bare W(110) against amorphous Si3N4 having 4.3 NH2 and 4.3 NH sites per nm², initial uptake of tetrakis(dimethylamido)hafnium after the inhibitor 1,3-diisopropylimidazol-2-ylidene (100 Pa; a layer with a one-molecule gap in each cell wherever it stays), 10 Pa precursor partial pressure
functional: transition-state theory on r2SCAN+rVV10 (no better than guessing on published processes)
remark: this method missed its lab check on sticking probabilities; first steps on ideal surfaces, not a film's selectivity; one patch of a glass that a learned potential made; the slab has a lower form; this approach missed its lab check on selectivity; uptake on W(110) may be too high
orders of magnitude by which uptake on W(110) is faster than on Si3N4 at 150 °C: 0.8
orders of magnitude by which uptake on W(110) is faster than on Si3N4 at 250 °C: 2.3
orders of magnitude by which uptake on W(110) is faster than on Si3N4 at 350 °C: 3.5